TiSiNbGe3 [C2], neutral Ge vacancy (next to 3 Ge, 3 Nb, 2 Si and 2 Ti), 36-atom cell | HSE12s | DOS within ~0.4 eV of EF 0.295 states/eV per atom
KAg3CdC6N6 [P312], neutral H interstitial, 34-atom cell | r2SCAN+rVV10 | total spin moment ms of the cell 1 Bohr magnetons | largest local spin magnetic moment μ_spin 0.228 Bohr magnetons
Ir5CoAl4, (110)-cut slab, about 8 Å thick, with Ni for the outermost Co | HSE | DOS within ~0.2 eV of EF 0.349 states/eV per atom | largest local spin magnetic moment μ_spin 2.513 Bohr magnetons
SrW2O6(010) [C2/m], 17.6 Å film | r²SCAN | theoretical bandgap 1.67 eV
ZrPt8 [I4/mmm], (100) surface, 8.4 Å film | HSE (remark: doubtful) | DOS within ~0.2 eV of EF 0.751 states/eV per atom
Y2VIr3 [R-3m], Ta-for-vanadium substitution, 1 in 4 | r²SCAN | a-axis length 5.583 Å | c 11.99 Å | ⟨d⟩ from the doped site to its 6 NNs 2.614 Å | relative change in volume per atom 1.483 %
Rb2NaLiTe2 [P-4m2] | Hartree-Fock | theoretical bandgap 8.47 eV
HfNb2Mo [P4/mmm] | PET-MAD-S 1.6 (machine-learned potential) | V/N 18.5 Å³ per atom